Calculated properties

Zr6Co16Ge7 (Fm-3m, no. 225)
functional: DFT (r2SCAN)
remark: metallic, and in good metals electrons carry most of the heat
bulk over shear modulus: 1.72
longitudinal sound speed: 6.03 km/s
transverse sound speed: 3.45 km/s
mean sound speed: 3.83 km/s
Debye temperature: 480 K
minimum lattice thermal conductivity: 1.3 W/(m K)

Sc5AgAl4 (P4/mmm, no. 123)
functional: DFT (r2SCAN)
remark: metallic, and in good metals electrons carry most of the heat
bulk over shear modulus: 2.04
longitudinal sound speed: 6.04 km/s
transverse sound speed: 3.29 km/s
mean sound speed: 3.67 km/s
Debye temperature: 407 K
minimum lattice thermal conductivity: 0.97 W/(m K)

Ta3NiB3 (Cmcm, no. 63)
functional: DFT (r2SCAN)
remark: metallic, and in good metals electrons carry most of the heat
bulk over shear modulus: 1.40
longitudinal sound speed: 6.49 km/s
transverse sound speed: 3.92 km/s
mean sound speed: 4.33 km/s
Debye temperature: 579 K
minimum lattice thermal conductivity: 1.6 W/(m K)

Mg6Rh2Cu (P4_2/mnm, no. 136)
functional: DFT (r2SCAN)
remark: metallic, and in good metals electrons carry most of the heat
bulk over shear modulus: 2.88
longitudinal sound speed: 4.98 km/s
transverse sound speed: 2.42 km/s
mean sound speed: 2.72 km/s
Debye temperature: 317 K
minimum lattice thermal conductivity: 0.83 W/(m K)